DFT results

single palladium adatom at an A-type step, with its square microfacet, on Au(111) by r2SCAN+rVV10 => relative energy of the lower-edge step site (terrace = 0) -0.913 eV
a single Sn adatom at a B step (with a triangular microfacet) of Cu(111) by RPBE => relative energy of the lower-edge step site (terrace = 0) -0.564 eV
single magnesium adatom at an A-type step, with its square microfacet, on Hf(0001) by r2SCAN+rVV10 (remark: the slab's magnetism may be an artefact) => relative energy of the lower-edge step site (terrace = 0) -0.391 eV
single Cu adatom at a triangular-microfacet step edge (B step) on the (0001) face of Zr by RPBE (remark: the program warned about an electronic state; the slab's magnetism may be an artefact) => relative energy of the lower-edge step site (terrace = 0) -0.348 eV